First-principles data

Crystal & Symmetry & System & Method & Result \\
\hline
Ag2ZnSiSSe3 & Cm & - & DFT-LDA & calculated smallest direct gap 0.403 eV \\
IrSbP & P2$_1$/c, #14 & - & DD-RSH-CAM+SOC & calculated smallest direct gap 1.167 eV \\
Li$_2$RbBN$_2$ & I4/mmm, #139 & - & HSE & calculated smallest direct gap 4.851 eV \\
CoIr3Sb4Te4 & R3 & +1.2% biaxial strain in the (0001) plane & HSE & calculated smallest direct gap 1.397 eV; energy relative to the unstrained cell 4.925 meV/atom; mean in-plane stress, positive in tension 2.983 GPa \\